Calculated properties

When NaNb3Se6 in P-62m is calculated with r2SCAN+rVV10 (remark: the magnetic order is undecided), the net magnetization is 0.11 μB per atom.
When SiHS in R-3 is calculated with r²SCAN, the net magnetization is 0.00 μB per atom.
When Ag2FeO4 in Pnma is calculated with r2SCAN+U (remark: the magnetic order is undecided), the net magnetization is 0.52 μB per atom.
We ran r²SCAN on LiAl2NbO6 in R3 and found that its net magnetization is 0.00 μB per atom.